First-principles data

| compound | symmetry | case | functional | remark | result |
|---|---|---|---|---|---|
| substitutional Sb atom in the top layer of Mo(100) | - | - | r2SCAN+rVV10 on rescaled rev-vdW-DF2 geometries | the same calculation in rev-vdW-DF2 missed its lab check on pure metals | substitution energy (Sb taken from gaseous SbH3 minus 3/2 H2, Mo returned to solid Mo) -3.58 eV; segregation energy (from the like site 4.6 Å deep, negative if this site is favored) -3.26 eV |
| a-GaZnO (Ga:Zn = 2:1) | - | O atom (bonded to 2 Ga and 1 Zn at 1.84 to 1.96 Å) (the higher in coupling of 2 such), quenched sample no. 8, free of defects | HSE06 on r2SCAN geometries | such values missed their lab check; a learned potential made the glass | quadrupole coupling C_Q of ¹⁷O 5.77 MHz |
| α-cristobalite SiO₂(101) surface with 4.9 single silanol groups per nm² | - | band of the Si-O stretch of OH bonded to Hf and Si (mixed with the C-C stretch of CH3 bonded to C; one mode per cell) at the reacting site after the step O-H* + Hf(OiPr)4 → O-Hf(OiPr)3* + iPrOH, supercell cross-section 1.6 nm² | PBEsol | another conformer than in r2SCAN+rVV10; the product may have lower forms | mean length of the stretching bonds 1.665 Å |
| bare monoclinic HfO2(-111) | - | Cl atom (bonded to Cl) of intact adsorbed Cl2, coverage 0.76 per nm² | r2SCAN ΔSCF on r2SCAN+rVV10 geometries | its lab check passed, but had no case like this; at best metastable, as a reacted form is lower; less sure, as electrons probably drifted into a level that the hole pulls down | core-level Cl 2p3/2 binding energy (from the vacuum level of the adsorbate-free surface, calibrated to one measured line) 205.19 eV |
| zinc-blende Si₀.₅Ge₀.₅ | No. 216 | silver-for-silicon substitution, an ordered alloy, charge -2, spin 1/2, about C1 symmetry, nucleus: Si with 4 Ge at 2.40 Å, 6.04 Å from the atom with the most spin | r2SCAN on HSE06 geometries | - | net spin on the atom (in its Voronoi cell) 0.018 electrons |
| ferroelectric orthorhombic (Pca2_1) ZrO₂ with 1.56% uncompensated oxygen vacancies (per O site) | - | lattice-matched to the (001) plane of the polar phase at 0% biaxial strain, in its own lowest-energy orientation, Zr₃₂O₆₃ supercell | PBEsol | not checked against measurements | computed band gap (counting any defect levels) 1.35 eV |
| CO/(2×2)-O/Pt(111) with a quarter monolayer of fcc-site O | - | coverage 0.94 per nm², reacted: CO2 (with O from the surface, unbound) | rev-vdW-DF2 | not checked against measurements; other products may be lower | reactive adsorption energy from the gas (negative if exothermic) -2.16 eV |
| Zr-substituted Ruddlesden-Popper Sr₅Ti₄O₁₃ (1 Zr on Ti sites per 2 f.u.) | - | σ = 0, SG C2, aristotype RP axes, a ≤ b | LDA | the same calculation in r2SCAN+rVV10 missed its lab check; functionals disagree on whether it's polar | soft-mode frequency along a 40 cm-1; soft-mode frequency along b 76 cm-1; soft-mode frequency along c 231 cm-1; soft-mode share of the ionic permittivity along a 0.11; soft-mode share of the ionic permittivity along b 0.17; soft-mode share of the ionic permittivity along c 0.27 |
| SiO₂ on polar-face GaN | - | N atom (bonded to 1 Ge at 1.89 Å and 3 Ga at 1.91 to 1.98 Å; bonded to the added Ge; 1.6 Å into the GaN from the interface at the Ga face (0001) of GaN) at a Ga dangling bond (backed by three N) with Ge in place of the Ga (charge +1; spin moment 1 μB; 0.7 Å into the GaN from the interface at the Ga face (0001) of GaN) in a stack | PBEsol ΔSCF on HSE06 geometries | atoms' shifts narrowly missed their lab check; one small model of the interface | initial-state part of the N 1s shift (relative to the same atom without the defect) 1.13 eV; final-state (screening) part of the N 1s shift (relative to the same atom without the defect) -0.19 eV |
| amorphous InGaZnO₄ with 6.9 OH groups/nm² | - | In atom (bonded to 3 N, and to O of the surface) of intact adsorbed In(NMe2)3, θ = 0.86 nm⁻² | HSE06 ΔSCF on r2SCAN+rVV10 geometries | its lab check passed, but had no case like this; one small patch, and a learned potential made the glass; the surface is metastable, as it has a lower form; its calibration, in a metal, may not carry over | core-level In 3d5/2 binding energy (from the vacuum level of the adsorbate-free surface, calibrated to one measured line) 450.28 eV |
| hexagonal La₂O₃ | No. 164 | complex of a hafnium-for-lanthanum substitution and a native oxygen interstitial, charge +2, spin 1/2, about C1 symmetry, nucleus: La with 7 O at 2.32 to 2.73 Å, 2.65 Å from the atom with the most spin | PBEsol on HSE06 geometries | - | net spin on the atom (in its Voronoi cell) 0.010 electrons |
| near-interface O vacancy at SiO₂ on fully relaxed Si₀.₂₅Ge₀.₇₅(001) | - | 0.0 Å from interface 1 on the amorphous SiO₂ side, site bound to 2 Si, Fermi energy at the Si₀.₂₅Ge₀.₇₅ valence band edge, chemical potential from molecular O₂ | HISS | one site in one model; not checked against measurements | formation energy (charge 0) 4.94 eV; formation energy (charge -1) 8.63 eV; formation energy (charge -2) 10.08 eV |
| hydroxylated anatase TiO₂(001) (4.7 terminal OH nm⁻²) | - | reaction O-Ti(NMe2)3* → O-TiH(NMe2)2* + MeN=CH2 (β-hydride elimination; following O-H* + Ti(NMe2)4 → O-Ti(NMe2)3* + HNMe2; the grafted Ti is bonded to one O of the surface), periodic surface cell, 1.28 nm² | transition-state theory on RPBE//r2SCAN+rVV10 | not checked against measurements; the saddle may be that of another motion; the starting surface has a lower form | log10 of the rate constant of crossing the barrier in s⁻¹ (100 °C) -15.6; log10 of the rate constant of crossing the barrier in s⁻¹ (200 °C) -9.5; log10 of the rate constant of crossing the barrier in s⁻¹ (300 °C) -5.6; log10 of the rate constant of crossing the barrier in s⁻¹ (400 °C) -2.8 |
| CH on C-precovered Rh(211) (5.6 C/nm²) | - | cell cross-section 1.07 nm^2 | rev-vdW-DF2 | the layer rearranges into a lower form than its reference | net Bader charge on the adsorbate -0.28 e; work function change on adsorption -0.13 eV; highest harmonic wavenumber of the adsorbate 2975 cm-1 |
| triclinic ordered GeSe₀.₂₅S₀.₇₅ | No. 2 | silver interstitial, alloy with an ordered atomic arrangement | HSE06 | a lower state may be missing; less sure for a partly filled d or f shell; this method missed its lab check | transition level above valence band (+1/-1) 1.18 eV; transition level below conduction band (+1/-1) 0.46 eV |
| transition structure for formation of Mo(CH₃)₃F₃ and Al(CH₃)₂F via gas-phase ligand exchange of Mo(CH₃)₂F₄ with Al(CH₃)₃ | - | on the singlet potential energy surface | ωB97X-D3(BJ) | - | Al-F distance (forming bond) 1.89 Å; Al-F Mayer bond order (forming bond) 0.41 |
| polar o-HfO₂ with 6.25% of the cations replaced by Sc and 1.56% of the O sites left vacant as compensation | - | film orientation (111), biaxial strain +3%, one Hf₃₀Sc₂O₆₃ SQS, switching path: uniform, polar ↔ spacer layer swap | PBEsol | not checked against measurements | switching barrier 51.2 meV per formula unit; energy of the reversed state relative to the start, with the dopants left in place 0.1 meV per formula unit; spontaneous polarization (half the charge switched along c) 39.8 μC/cm² |
| reaction ScCp2Cl* → ScCpCl* + (Cp)* on Al/Sc-terminated Al3Sc(111) precovered with 5.4 C2H5 per nm² | - | cell cross-section 2.03 nm^2 | harmonic transition-state theory on RPBE//rev-vdW-DF2 | the layer rearranges into a higher form than its reference, and a lower one may exist; may be too fast, as any rise to the separated fragments isn't counted; DFT didn't follow the whole path | log10 of the reaction probability per collision from the gas (300 °C, if the layer doesn't block it) -41.8 |
| wurtzite GaN | - | palladium-for-gallium substitution, charge +1, spin 1, about C3v symmetry, nucleus: N with 4 Ga at 1.93 to 1.95 Å, 4.92 Å from the atom with the most spin, mean of 6 alike | HSE06 | - | isotropic ¹⁴N hyperfine coupling a 1.55 MHz; axial ¹⁴N hyperfine coupling b (A∥ = a + 2b) 0.60 MHz; quadrupole coupling eQVzz/h of ¹⁴N 0.11 MHz; field-gradient asymmetry η 0.53; net spin on the atom (in its Voronoi cell) 0.021 electrons; net s spin on the atom (in its PAW sphere) 0.001 electrons |
| gas-phase proton-transfer reaction Ga(CH₃)₃ + HBr → Ga(CH₃)₂Br + CH₄ | - | - | r2SCAN-D4//ωB97X-D3(BJ) | the same calculation in ωB97M-V missed its lab check on activation energies | activation enthalpy at 298 K (from separated reactants, singlet path) -9.0 kJ/mol |
| rutile GeO2 | P42/mnm | Si on Ge's site next to a vacancy of O, in its lowest form at each charge | r2SCAN | not checked against measurements | lowest principal value of the elastic dipole (positive if it expands the crystal) (charge +2, Fermi level at the valence band top) -10.4 eV; middle principal value of the elastic dipole (positive if it expands the crystal) (charge +2, Fermi level at the valence band top) -3.0 eV; highest principal value of the elastic dipole (positive if it expands the crystal) (charge +2, Fermi level at the valence band top) 9.4 eV |
| gas-phase oxidative addition Pt(acac)2 + N2H4 → Pt(acac)2(NH2)2 | - | acac: acetylacetonate | r2SCAN-D4//ωB97X-D3(BJ) | the same calculation in ωB97M-V missed its lab check on activation energies; spin-contaminated | activation enthalpy at 298 K (from separated reactants, singlet path) 196.9 kJ/mol |
| InGaZnO₄:V (R3m, 11.1% substitution on the Zn site, [V] = 1.4×10²¹ cm⁻³) | - | crystal with separate Ga and Zn layers, neutral dopants in a periodic supercell, undoped r2SCAN lattice parameters, without SOC | TASK on r2SCAN geometries | not checked against measurements | spectral weight kept by the unfolded band (at the Fermi surface) 78 %; share of the band on V (at the Fermi surface) 13 %; share of the band on the replaced atom before doping (at the Fermi surface) 0.8 % |
| added Nb atom in a-Si₃N₄ | - | for q = +4, averaged over cells with only the lowest-energy site of each counted | r2SCAN | a learned potential made the glass; the guest binds to a flaw of the glass in some cells | Bader charge of Nb 2.21 e; net spin moment 1 μB |
| clean TiN(100) | - | Zr atom (in C9H17N2Zr; bonded to 2 N and 5 C, and to N of the surface) of the adsorbed product of the step ZrCp(NMe2)3 → Zr(C5H5)(NMe2)2* + NMe2*, θ = 0.86 nm⁻² | r2SCAN on r2SCAN+rVV10 geometries | the program warned about the relaxation's electronic state; the product may have lower forms | Bader charge of Zr (ground state) 1.96 e; Bader charge of Zr (with the core hole, counting its charge) 1.59 e; adsorbate's gain of Bader electrons with the core hole (which overstates the charge transfer) 1.22 |
| Mo2C | Pbcn | Mn on Mo's site, rich limits set by the pure elements or spontaneous vacancies, ignoring other compounds | RPBE on r2SCAN geometries | not checked against measurements | solution energy (Mo-rich, Mn from bulk Mn) 0.41 eV; solution energy (C-rich, Mn from bulk Mn) 0.13 eV |
| β-Si₃N₄(0001) with NH₂ and NH coverages of 6.0 and 6.0 nm⁻² | - | gain peak (mostly the symmetric C-H stretch of CH2 bonded to two C) in the infrared difference spectrum (after less before, reacting groups only, field normal to the surface, 20 cm-1 line width) of the step N-H* + Ru(EtCp)(dmpd) → N-Ru(EtCp)* + Hdmpd (dmpd = 2,4-dimethylpentadienyl), supercell cross-section 1.5 nm² | r2SCAN+rVV10 | not checked against measurements; the product may have lower forms | infrared intensity gained (per cell, as that of one line of the same height) 19 km/mol |
| Ba:Hf₀.₅Zr₀.₅O₂ in the antipolar Pbca phase, 3.12 cation% Ba, with compensating V_O on 1.56% of O sites | - | epitaxially strained to the (111) plane of the polar phase at +1% biaxial strain, in its own lowest-energy orientation, single Zr₁₆Hf₁₅BaO₆₃ SQS | r2SCAN+rVV10 | not checked against measurements | shortest edge of the pseudocubic cell 5.055 Å; middle edge of the pseudocubic cell 5.118 Å; longest edge of the pseudocubic cell 5.289 Å |
| V_O near the Al₂O₃/InP(001) interface (In-terminated InP) | - | 1.1 Å into the amorphous Al2O3 from interface 1, the upper cation-terminated (001) face of InP against Al2O3, at a site bonded to 2 Al + 1 In | r2SCAN | one site in one model; a lower structure may be missing; the same calculation in HSE06 missed its lab check | transition level above valence band of InP (+2/+1) 0.71 eV |
| clean RuAl(110) surface | - | ordered monolayer of the thiol C12H23F3S (R-SH → RS* + ½ H2, R = 12,12,12-trifluorododecyl), Γ = 3.19 molecules nm⁻², 2/cell | rev-vdW-DF2 | this kind of calculation missed its lab check; r2SCAN+rVV10's magnetism here may be an artefact; such changes were mostly too negative | change in work function on coating -0.09 eV |
| reaction Ir(MeCp)* → Ir(cyclo[C(CH2)CHCHCHCH])* + H* on Ir(211) | - | - | harmonic transition-state theory on optB88-vdW//rev-vdW-DF2 | the same calculation in rev-vdW-DF2 missed its lab check on barriers; an adsorbate's ring lies on the surface, and has nearly left its metal | log10 of the backward rate constant in s⁻¹ (300 °C, per site at unit coverages) 0.4 |
| a-InGaO (In:Ga = 1:2) | - | O atom (bonded to 3 Ga; 3.04 Å from the defect) at an O vacancy holding one H (charge -1; as H on metal; the missing O was bonded to 1 In and 2 Ga; nearest metals Ga at 1.7 Å, Ga at 1.9 Å, In at 2.2 Å, In at 3.2 Å and Ga at 3.5 Å) | LAK on r2SCAN geometries | such values missed their lab check; a learned potential made the glass; the structure isn't a minimum in HSE06; metals trap two of the electrons, and in HSE06 such forms are almost never as stable as charge +1 | quadrupole coupling C_Q of ¹⁷O 6.09 MHz |